Calculated properties

We ran HSE06 on PbHgS2 (space group No. 11) (cell parameters taken from PbSnS2) and found that its calculated band gap is 0.96 eV.
We ran WC on YMgGa (space group No. 186) (pressure: 4 GPa) and found that its calculated band gap is 0.00 eV.
When HfTaSnSe6 (space group P3m1) is calculated with HSE03, the calculated band gap is 0.00 eV.
When TiNbP2 (space group No. 160) (cell parameters taken from ScNbP2) is calculated with optPBE-vdW, the calculated band gap is 0.00 eV.
When Ag3Cl2At (space group No. 44) is calculated with DD-r2SCANH, the calculated band gap is 2.76 eV.
We ran LDA on zinc tin arsenide (space group No. 115) (cell parameters taken from ZnSnP2) (remark: doubtful: the gap is so narrow that the bands may be crossed or inverted) and found that its calculated band gap is 0.03 eV. In experiments on unstrained ZnSnAs2 (chalcopyrite, I-42d), the band gap is 0.73 eV (300 K).
We ran LDA on TaAgZnIn (space group No. 99) and found that its calculated band gap is 0.00 eV.
We ran HSE06 on Al3As2Sb (space group P3m1) and found that its calculated band gap is 1.37 eV.
We ran SCAN on ScGaAl2N4 (space group No. 111) and found that its calculated band gap is 3.48 eV.
When ScAl4P3Se3 (space group No. 25) is calculated with GW (G0W0 from HSE06), the calculated band gap is 1.81 eV.
We ran GLLB-SC on Cd4Zn2Se2Te3S (space group P1) (+1% biaxial strain in the (100) plane) and found that its calculated band gap is 1.45 eV.
When Rb2TiCl4Br2 (space group No. 139) is calculated with HSE06, the calculated band gap is 3.11 eV.
When Na2MoOBr5 (space group No. 107) is calculated with HSE06 (remark: not the ground state), the calculated band gap is 2.47 eV.
When Mg2Sb2S4BrCl (space group No. 8) is calculated with PBEsol, the calculated band gap is 1.91 eV.
We ran HSE06 on Ga2AlP2As (space group P-3m1) (at 1.5 GPa) and found that its calculated band gap is 0.00 eV.
We ran PBEsol on LuIr (space group No. 194) and found that its calculated band gap is 0.00 eV.
We ran GW (G0W0 from r2SCAN) on Rb3NbSeTe3 (space group R3m) (+2.4% biaxial strain in the (0001) plane, other dimensions held) and found that its calculated band gap is 2.75 eV.
We ran r2SCAN0 on Ga4PAs2Sb (space group No. 111) (cell parameters taken from Al4PAs2Sb) and found that its calculated band gap is 1.70 eV.
We ran PBEsol on YScAsTe (space group No. 160) and found that its calculated band gap is 0.00 eV.
When K2NaAgO2 (space group No. 115) is calculated with r2SCAN+D3(BJ)-ATM, the calculated band gap is 1.18 eV.
When Al2B3N5 (space group R3m) (-2.25% biaxial strain in the (0001) plane) is calculated with HLE17, the calculated band gap is 3.53 eV.
We ran r2SCAN+D3(BJ) on indium monosulfide (space group No. 216) and found that its calculated band gap is 0.00 eV. In experiments on InS (β, orthorhombic, Pnnm), the band gap is 2.07 eV (indirect).
When LiAg3 (space group No. 221) (cell parameters taken from PtAg3) is calculated with HSE06, the calculated band gap is 0.00 eV.
We ran HISS on Pb2Sn2TeSSe2 (space group No. 6) and found that its calculated band gap is 0.29 eV.